Simulation summary

Within MACE-MPA-0 (machine-learned potential), a neutral B-on-Ru antisite in LaRuCoB2 [I-4m2] (25-atom cell, from the pure elements) is found to have a defect formation enthalpy ΔH_f of 2.00 eV.

Within rVV10, ordered PdTeSe0.5S0.5 [P3m1] is found to have an incompressibility of 63 GPa.